Simulation summary

| Formula | Space group | System | Method | Remark | ⁶⁷Zn HFC tensor eigenvalue of least magnitude [MHz] | Zinc-67 hyperfine interaction along the principal axis of intermediate coupling strength [MHz] | Zinc-67 hyperfine interaction along the principal axis of strongest coupling [MHz] |
|---|---|---|---|---|---|---|---|
| wurtzite ZnO | P63mc | Pd on Zn's site, charge +1, spin 3/2, about C3v symmetry, nucleus: Zn with 4 O at 1.95 to 2.01 Å, 3.3 Å from the atom with the most spin, mean of 6 alike | DFT-HSE06 | the isotropic part lacks core polarization | -1.46 | -1.80 | -2.58 |